| Formula | Symmetry | System | Theory | Remark | Result |
|---|---|---|---|---|---|
| orthorhombic TaOS | Pmn21, #31 | - | DFT-PBE | - | DOS within ~0.2 eV of EF 0.438 states/eV per atom |
| WGeSi | Cmcm | -1% biaxial strain in the (010) plane | DFT-PBE | doubtful | DOS within ~0.2 eV of EF 0.184 states/eV per atom |
| cubic HfZrPtAl | F-43m, #216 | - | DFT-r2SCAN | - | DOS within ~0.2 eV of EF 1.491 states/eV per atom; Fermi velocity averaged over the Fermi surface 2.472 10⁵ m/s |
| hexagonal In2SSe2 | P-6m2, #187 | - | revPBE | doubtful | DOS within ~0.2 eV of EF 0.082 states/eV per atom |